Within DFT (LDA), Ga2AsSb (space group P3m1) (+2.4% strain along [11-20], no Poisson relaxation) is found to have an energy relative to the unstrained structure of 4.843 meV atom⁻¹ and a σ_uniaxial (tensile > 0) of 2.572 GPa.
TiO2-II (space group Pbcn) (+3.6% shear strain between [001] and [100]) was studied in DFT-PBEsol, where its static relative permittivity equals 70.6. In experiments on unstrained TiO2 (rutile, P42/mnm), the static permittivity is 100 (ceramic).
NbGa (space group Cmcm) was studied in DFT (r2SCAN) (remark: without LO-TO splitting), where its highest optical phonon frequency at Γ equals 299 cm-1.
RaN2 (space group C2/c) was studied in r2SCAN+SOC, where its N(E) within ~0.2 eV of E_F equals 0.532 states/eV per atom.
Sr3Al2O6 (space group I4/mmm) was studied in DFT-PBEsol, where its B_0 equals 131 GPa.
BaIr (space group R-3m) was studied in hybrid DFT (HSE06) (remark: doubtful), where its net spin moment equals 0.45 μB/atom.
InVSe2 (space group P-6m2) (+1.5% shear strain between [0001] and [1-100]) was studied in DFT (r2SCAN), where its N(E) within ~0.2 eV of E_F equals 0.553 states/eV per atom, its mean carrier speed at the Fermi energy equals 3.573 10⁵ m/s, its energy relative to the unstrained structure equals 0.201 meV atom⁻¹ and its tangential stress equals 0.193 GPa.
YLuCo2 (space group Pm) was studied in DFT (r2SCAN), where its N(E) within ~0.4 eV of E_F equals 1.020 states/eV per atom, its highest Gamma-point phonon wavenumber of the calculated cell equals 284.9 cm-1 and its alloy formation enthalpy from the Cmcm parent compounds YCo and LuCo equals 3.188 meV atom⁻¹.